Computed values

interstitially incorporated Mo in amorphous Zr2Al2O7 (charge 0, mean over cells) was studied in r2SCAN+rVV10 on r2SCAN geometries (remark: not checked against measurements; a learned potential made the glass), where its energy barrier to migrate 10 Å from the most stable site equals 3.87 eV.

The reaction OH* + aniline → NHPh* + H2O (surface group's replacement) on hydroxylated wurtzite ZnO(0001), with 5.6 bridging OH per nm² (1.08 nm² cell) was studied in HSE06-D3(BJ)//r2SCAN+rVV10 (remark: not checked against measurements; the polar slab has an unscreened field), where its reaction energy for the lowest-energy site found, between separated reactants and separated products equals -0.33 eV.